Computed values

Calculations on C on Ga's site with added H near the interface of Al2O3 on cation-terminated In0.5Ga0.5As(001) (2.9 Å into the In0.5Ga0.5As from interface 1, the upper cation-terminated (001) face of In0.5Ga0.5As against Al2O3) with HSE (remark: one site in one model; this method missed its lab check) yield an isotropic As-75 hyperfine coupling of the atom with the most spin (charge state +1) of 62.5 MHz. Calculations on the reaction CH3* + H* → CH4(g) (recombinative desorption) at an adatom and the nearest rest atom (Ge-CH3 and Ge-H) on otherwise clean Ge(111)-2×2 with adatoms (1.66 nm² supercell) with HSE06-D3(BJ)//r2SCAN+rVV10 (remark: not checked against measurements) yield a reaction energy (to the separated products) of 0.35 eV, a reaction energy (to the adsorbed products, before desorption) of 0.22 eV and a desorption energy of the gaseous product of 0.13 eV. With RPBE ΔSCF on r2SCAN+rVV10 geometries, we obtain for a surface Ti atom (bonded to 9 Ti, and to O of the adsorbate; level with the adsorbate-free surface's top heavy atom; one of 3 alike) beside reacted acetic acid (split into C2H3O (on Ti) and OH (on Ti)) on bare Ti(0001) (coverage 0.84 per nm²) (remark: its lab check passed, but had no case like this; other products may be lower) a core-level Ti 2p3/2 binding energy (from the Fermi level, calibrated to one measured line) of 453.82 eV and a core-level Ti 2p3/2 binding-energy shift (relative to the substrate's own line) of 0.09 eV. Calculations on the gas-phase reaction of RhF6 with (CH3)2NNH2 to form Rh(CH3N(CH3)NH)F5 by proton transfer and HF elimination with ωB97M-V//ωB97X-D3(BJ) (remark: this method missed its lab check on transition metals' reaction enthalpies; a species has a lower, rearranged form) yield a reaction enthalpy at 298 K of -424.6 kJ/mol, a Gibbs energy of reaction at 100 °C and 1 bar of -423.0 kJ/mol, a Gibbs energy of reaction at 200 °C and 1 bar of -422.0 kJ/mol, a Gibbs energy of reaction at 300 °C and 1 bar of -421.1 kJ/mol and a Gibbs energy of reaction at 400 °C and 1 bar of -420.3 kJ/mol. Calculations on a Nb substitutional on Hf neighboring a Zr substitutional on Hf in monoclinic HfO2 (charge 0, spin 1/2, about C1 symmetry, nucleus: Hf with 7 O at 2.05 to 2.25 Å, 3.45 Å from the atom with the most spin) with HSE (remark: hardly checked against measurements for such a metal; the isotropic part lacks core polarization) yield a principal ¹⁷⁷Hf hyperfine value (smallest in size) of 6.73 MHz, a principal ¹⁷⁷Hf hyperfine value (middle in size) of 7.12 MHz and a principal ¹⁷⁷Hf hyperfine value (largest in size) of 7.32 MHz. Calculations on a Zn atom (bonded to 4 O; 3.44 Å from the defect) at an O vacancy with one H 2.9 Å away (charge -1; as H on metal; the missing O was bonded to 4 Zn; the metals nearest to the vacant site are Zn at 1.5 Å, Zn at 1.6 Å, Zn at 1.8 Å, Zn at 2.3 Å and Zn at 3.2 Å) in amorphous In-Zn oxide (In:Zn = 1:2) with r²SCAN (remark: not checked against measurements; a learned potential made the glass; it may ionize in a larger cell; metals trap two of the electrons, and in HSE06 such forms are almost never as stable as charge +1; without the cell's charged background, about 0.2 eV higher per unit of positive charge; with the core hole its sign may differ) yield an initial-state Zn 1s binding-energy shift (relative to its element's mean in the defect-free film) of -0.21 eV and an initial-state Zn 1s binding-energy shift (relative to the same atom without the defect) of 0.07 eV. With r²SCAN, we obtain for V_Si near the SiO2/Si0.75Ge0.25(110) interface (Si0.75Ge0.25 pseudomorphic to Si) (at a depth of 0.8 Å in the Si0.75Ge0.25 from interface 2, with 1 O + 3 Si as nearest neighbors) (remark: one site in one model; shallow levels aren't counted; includes a wider rearrangement of the stack) a stable charge across the gap of Si0.75Ge0.25 of 0.00 e. Calculations on the pre-reactive complex of the gas-phase protonolysis reaction MoO2Br2 + CH3C(O)OH -> MoO2(CH3C(O)O)Br + HBr (singlet state) with r2SCAN-D4//ωB97X-D3(BJ) (remark: not checked against measurements) yield an enthalpy at 298 K relative to the separated reactants of -39.1 kJ/mol. Calculations on the reaction SiH2I2* → SiH2I* + I* on Si-terminated CoSi2(111) precovered with 2.7 Me-amd per nm² (1.49 nm² cell, Me-amd: N,N'-dimethylacetamidinate) with harmonic transition-state theory on rev-vdW-DF2 (remark: this method missed its lab check on clean surfaces' barriers; the layer has a lower arrangement that the search missed; the barrier may be too low, as DFT didn't follow the whole path) yield a log10 of the forward rate constant in s⁻¹ (200 °C) of 9.7, a log10 of the forward rate constant in s⁻¹ (300 °C) of 10.2, a log10 of the forward rate constant in s⁻¹ (400 °C) of 10.5 and a log10 of the reaction probability per collision from the gas (300 °C, if the layer doesn't block it) of -0.5. With r²SCAN, we obtain for a Hf substitutional on Si neighboring a Mg substitutional on Si in α-quartz SiO2 (lowest formation energy configuration for each q) (remark: the pair may not be bound; depends on the cell's size; not checked against measurements) a pressure coefficient of the transition level's height above the valence band (-1/-2) of 49 meV/GPa and a pressure coefficient of the transition level's depth below the conduction band (-1/-2) of 44 meV/GPa. Calculations on gaseous Co(OH)(CO)2 with ωB97M-V//ωB97X-D3(BJ) yield a ground-state spin multiplicity of 3. With r²SCAN, we obtain for an O atom (bonded to 4 In; 3.78 Å from the defect) at an O vacancy (charge 0; the missing O was bonded to 2 In and 2 Zn; nearest metals In at 1.9 Å, In at 1.9 Å, Zn at 2.2 Å, Zn at 2.3 Å and Ga at 3.4 Å) in non-crystalline InGaZnO4 formed by cooling at 3 kelvin per picosecond (remark: not checked against measurements; a learned potential made the glass; with the core hole its sign may differ) an initial-state O 1s binding-energy shift (relative to its element's mean in the defect-free film) of 0.20 eV and an initial-state O 1s binding-energy shift (relative to the same atom without the defect) of -0.20 eV.